With r²SCAN, we obtain for an In atom (bonded to 6 O; 2.49 Å from the defect) at interstitial H (charge +1; as a hydroxyl; nearest metals Ga at 2.4 Å, In at 2.5 Å, Zn at 2.6 Å, Zn at 2.7 Å and In at 3.2 Å) in amorphous In-Ga-Zn-O (In:Ga:Zn = 2:1:3) (remark: not checked against measurements; a learned potential made the glass; includes a lasting rearrangement of the glass; without the cell's charged background, about 0.2 eV higher per unit of positive charge; with the core hole its sign may differ) an In 1s BE shift (initial state only) vs. mean In BE of the defect-free film of 0.13 eV and an initial-state In 1s core-level binding energy shift relative to the same atom in the defect-free structure of 0.00 eV.
Calculations on a P dopant on a Zn site (PZn) in cubic Zn3MgSe4 (space group P-43m, No. 215) (chemically ordered alloy) with HSE yield a highest thermodynamically stable charge state of 3 e and a q_min (lowest stable charge state) of -1 e.
Calculations on one N2 molecule in La2Si2O7 in the amorphous state (deepest energy well in a single cell, centered 2.37 Å from the closest atom of the undisturbed matrix, with a closest contact of 2.40 Å between N and O) with r²SCAN on r²SCAN+rVV10 geometries (remark: not checked against measurements; a learned potential made the glass) yield an incorporation energy E_inc (free-gas reference, negative means bound) of 0.84 eV.
With r²SCAN, we obtain for a Sr dopant on a Hf site adjacent to a Ta dopant on a Hf site (SrHf–TaHf) in monoclinic hafnium(IV) oxide (space group P2_1/c, No. 14) (in the q = -1 charge state) (remark: such values missed their lab check) an initial-state shift in O 1s core-electron binding energy (ΔCEBE) from its perfect-crystal value, for a single atom 1.3 Å from the defect center of -0.21 eV, an initial-state shift in O 1s core-electron binding energy (ΔCEBE) from its perfect-crystal value, for a single atom 1.4 Å from the defect center of 0.04 eV, an initial-state shift in O 1s core-electron binding energy (ΔCEBE) from its perfect-crystal value, for a single atom 2.4 Å from the defect center of 0.33 eV, an initial-state O 1s BE shift vs. pristine bulk (one atom at 2.7 Å from the defect center, lower-valued of 2 distinct environments there) of -0.92 eV, an initial-state ΔEB(O 1s) w.r.t. perfect crystal (one atom at r = 2.7 Å from defect center, higher-valued of 2 site types at this r) of -0.12 eV and an initial-state shift in O 1s core-electron binding energy (ΔCEBE) from its perfect-crystal value, for a single atom 2.8 Å from the defect center of -0.50 eV.
With RPBE on rescaled r²SCAN geometries, we obtain for a He interstitial (He_i) in tetragonal niobium trialuminide (NbAl3) (space group I4/mmm, No. 139) (at 1 bar He, assuming no compound formation) (remark: not checked against measurements) a base-10 logarithm of the solid solubility of helium at 100 °C in atoms per matrix atom of -59.0, a base-10 logarithm of the solid solubility of helium at 400 °C in atoms per matrix atom of -35.7 and a base-10 logarithm of the solid solubility of helium at 800 °C in atoms per matrix atom of -24.9.
With optB86b-vdW on r²SCAN geometries, we obtain for vacancy-mediated migration of La in hexagonal dipalladium silicide (Pd2Si) (space group P-62m, No. 189) (substitutional on the Pd site, paired with V_Pd) (remark: not checked against measurements; the whole cell distorts, so it may depend on the cell's size; activation energies built on it missed their lab check) a migration energy in the (001) plane of 1.43 eV, an upper bound on the migration barrier for three-dimensional diffusion of 2.50 eV and a highest saddle-point energy for solute jumps, relative to the most stable solute–vacancy pair of 1.30 eV.
With PBE0-D3(BJ)/SMD//B3LYP-D4, we obtain for the reaction Si(OH)3-SiH2F + HF2⁻ (Si-Si cleavage, aqueous, Si cluster model) (3 additional explicit water molecules, 1 M etchant, associative mechanism) (remark: this method missed its lab check) a Gibbs energy of activation at 25 °C taken as the largest increase from the reactants or any preceding minimum of 61.9 kJ/mol and a log10 of the pseudo-first-order Eyring rate constant per bond in s⁻¹ at 25 °C and 1 mol/L etchant of 2.0.
Calculations on interstitial B in CoSi (space group P213) (most stable site, B next to 3 Si and 4 Co) with r²SCAN yield a minimum B-Si distance of 1.95 Å, a minimum B-Co distance of 1.98 Å and a distance between the B atom and the closest Si site of the perfect lattice of 1.64 Å.